Computed values

Hf2SiAsTe2, neutral Si vacancy in a sheet, cell size N_atoms = 54 by AM05 (remark: doubtful) → DOS within ~0.4 eV of EF 0.236 states/eV per atom